Simulation summary

Crystal  System  Method  Remark  Result
free-standing (001) slab of antipolar orthorhombic (Pbca) ZrO$_{2}$ with 6 cation layers  indexed on a 10.1 × 5.3 × 5.1 Å cell, bare, doped with 2 Y for Zr and 1 O vacancy per 53 Å² cell, dopants in the middle layers  LDA on r2SCAN+rVV10 geometries  not checked against measurements; the doped film is only metastable; includes a rearrangement of a face  dissolution energy of bixbyite Y$_{2}$O$_{3}$ with displaced host cations forming monoclinic ZrO$_{2}$ 0.315 eV per Y; absolute change in vacuum-level offset upon doping 0.39 eV
isolated slab with 6 metal-atom layers built from bulk P42/nmc Hf$_{0.5}$Zr$_{0.5}$O$_{2}$ in the (101) orientation  indexed on a 3.6 × 3.6 × 5.2 Å cell, Hf and Zr in alternate planes, with 2 H2O taken up on each face, doped with 2 Y for Hf and 1 O vacancy per 45 Å² cell, dopants in the outermost cation layer at the face with the higher vacuum level before doping  r2SCAN on r2SCAN+rVV10 geometries  not checked against measurements  dissolution energy of bixbyite Y$_{2}$O$_{3}$ with displaced host cations forming monoclinic HfO$_{2}$ -0.668 eV per Y